| Formula | Symmetry | Method | Result |
|---|---|---|---|
| Y6PdP2Se3 | C2/m, monoclinic | DFT-r2SCAN | avg. Im ε_inter for λ from 800 to 2500 nm 21 |
| CaMnSe2 | R-3m, rhombohedral | DFT-r2SCAN | K0 61 GPa |